Simulation summary

## 1L WSe₂ covered by amorphous HfO₂, O atom (bonded to 3 Hf at 2.03 to 2.26 Å; 4.9 Å into the amorphous HfO2 from the interface) in a stack
r2SCAN ΔSCF on HSE06+D3(BJ) geometries results
remark: atoms' shifts narrowly missed their lab check; one small model of the interface
O 1s chemical shift from the average binding energy in the bulk-like region of the amorphous HfO₂: -0.27 eV